- MnGa$_{2}$Br$_{6}$Cl$_{2}$ in C2/m: r2SCAN+U+rVV10 centroid of the occupied Br 4p PDOS (E$_{VBM}$ = 0) -1.62 eV, 3p orbital population per Cl atom (occupied states) 5.5, centroid of the occupied Cl 3p PDOS (E$_{VBM}$ = 0) -2.45 eV
- CaLa$_{2}$Te$_{4}$ in P2/m: r2SCAN+rVV10 centroid of the occupied Te 5p PDOS (E$_{VBM}$ = 0) -1.61 eV
- K3SbI6 in P21/c: r2SCAN+rVV10 centroid of the occupied I 5p PDOS (E$_{VBM}$ = 0) -1.21 eV
- CsPbVSe$_{4}$ in P2$_{1}$/m: r2SCAN+rVV10 centroid of the occupied V 3d PDOS (E$_{VBM}$ = 0) -1.99 eV, 4p orbital population per Se atom (occupied states) 4.6, centroid of the occupied Se 4p PDOS (E$_{VBM}$ = 0) -1.72 eV